Computed values

compound; symmetry; case; method; remark; result; experimental value
orthorhombic MoP2; Cmc2_1, orthorhombic; +2.25% shear deformation between [001] and [010]; DFT-LDA; -; "density of states within about 0.2 eV of the Fermi energy 0.176 states/eV per atom; energy relative to the unstrained structure 3.678 meV atom⁻¹; τ 3.663 GPa"; -
orthorhombic Cu2Sn3Al; Fmm2, orthorhombic; -3.6% [010] uniaxial strain; DFT (PBEsol); -; "density of states within about 0.2 eV of the Fermi energy 0.361 states/eV per atom; energy relative to the unstrained structure 7.492 meV atom⁻¹; stress along the uniaxial loading direction (positive for tension) -3.464 GPa"; -
tetragonal YC2; -; (001) biaxial strain, ε = +2%; DFT (PBEsol); -; "density of states within about 0.2 eV of the Fermi energy 0.256 states/eV per atom; average electron speed at the Fermi level 9.334 10⁵ m/s; energy relative to the unstrained structure 8.715 meV atom⁻¹; average in-plane stress (tensile positive) 4.956 GPa"; -
Zr2O; P-3m1; -; revTPSS; -; "density of states within about 0.2 eV of the Fermi energy 0.329 states/eV per atom; average electron speed at the Fermi level 4.919 10⁵ m/s"; -
orthorhombic InAgAuPd; Pmmm, orthorhombic; -; DFT (PBEsol); -; "density of states within about 0.2 eV of the Fermi energy 0.412 states/eV per atom; average electron speed at the Fermi level 7.467 10⁵ m/s; G_Hill 33.52 GPa; Young's modulus (Voigt–Reuss–Hill average) 93.18 GPa; orientationally averaged unscreened plasma frequency 6.888 eV; orientation-averaged ρλ product 9.308 10⁻¹⁶ Ω m²"; -
PtCu3; Pm-3m; +2% uniaxial strain along [110]; WC; -; "density of states within about 0.2 eV of the Fermi energy 0.472 states/eV per atom; average electron speed at the Fermi level 5.658 10⁵ m/s"; -
L12 Ni3Mn; -; +1% [110] uniaxial strain; DFT (PBEsol); -; "density of states within about 0.2 eV of the Fermi energy 1.133 states/eV per atom; average electron speed at the Fermi level 2.388 10⁵ m/s; spin polarisation near the Fermi level 13.73 %; maximum spin magnetic moment on a single atom 3.063 μB; energy relative to the unstrained structure 0.901 meV atom⁻¹; stress along the uniaxial loading direction (positive for tension) 2.674 GPa"; unstrained Ni3Mn (Cu3Au type, ordered, Pm-3m): ordered moment = 3.18 μB (for Mn, 298 K, neutron diffraction)
OsPdAs; F-43m; -; r2SCAN+rVV10; -; "density of states within about 0.2 eV of the Fermi energy 0.394 states/eV per atom; average electron speed at the Fermi level 7.830 10⁵ m/s"; -
orthorhombic SnCuSb; Pmn2_1, orthorhombic; -; DFT (PBEsol); -; "density of states within about 0.2 eV of the Fermi energy 0.397 states/eV per atom; orientationally averaged unscreened plasma frequency 6.039 eV; orientation-averaged ρλ product 12.51 10⁻¹⁶ Ω m²"; -
B2 MnNi; -; +3% [001] uniaxial strain; DFT-LDA; -; "density of states within about 0.2 eV of the Fermi energy 0.827 states/eV per atom; average electron speed at the Fermi level 3.183 10⁵ m/s; spin polarisation near the Fermi level -56.22 %; maximum spin magnetic moment on a single atom 3.352 μB"; -
trigonal Zr3C2N; P-3m1, trigonal; -; DFT (r2SCAN); -; "density of states within about 0.2 eV of the Fermi energy 0.167 states/eV per atom; orientationally averaged unscreened plasma frequency 5.173 eV; in-plane Drude plasma frequency 5.636 eV; ωp ∥ c 4.094 eV; orientation-averaged ρλ product 16.27 10⁻¹⁶ Ω m²; basal-plane resistivity scaling figure of merit (ρ0λ) 13.73 10⁻¹⁶ Ω m²"; -
tetragonal FeMnSe2; P-4m2, tetragonal; -; rVV10; doubtful: the run may have ended in a false, metastable or unconverged electronic or spin state; "density of states within about 0.2 eV of the Fermi energy 0.714 states/eV per atom; average electron speed at the Fermi level 2.688 10⁵ m/s; spin polarisation near the Fermi level 16.29 %; G_Hill 23.69 GPa; Young's modulus (Voigt–Reuss–Hill average) 61.60 GPa; elastic constant C11 105.6 GPa"; -
HfCuGa; Immm; -; r2SCAN+SOC; -; density of states within about 0.2 eV of the Fermi energy 0.580 states/eV per atom; -
tetragonal NbZrSi2Sb2; P4mm, tetragonal; -; DFT (PBEsol); -; "density of states within about 0.2 eV of the Fermi energy 0.281 states/eV per atom; G_Hill 98.39 GPa; Young's modulus (Voigt–Reuss–Hill average) 236.2 GPa; elastic constant C11 224.6 GPa; elastic constant C12 79.05 GPa; elastic constant C13 83.35 GPa"; -
tetragonal TaMoN; P4/nmm, tetragonal; in the ZrTaN lattice; DFT (PBEsol); -; "density of states within about 0.2 eV of the Fermi energy 0.635 states/eV per atom; orientationally averaged unscreened plasma frequency 4.394 eV; in-plane Drude plasma frequency 4.641 eV; ωp ∥ c 3.854 eV; orientation-averaged ρλ product 10.89 10⁻¹⁶ Ω m²; basal-plane resistivity scaling figure of merit (ρ0λ) 9.793 10⁻¹⁶ Ω m²"; -
YCu4Zn2; I4/mmm; +1.5% biaxial strain in the (001) plane; r2SCAN+SOC; -; "density of states within about 0.2 eV of the Fermi energy 0.450 states/eV per atom; energy relative to the unstrained structure 4.591 meV atom⁻¹; average in-plane stress (tensile positive) 3.312 GPa"; -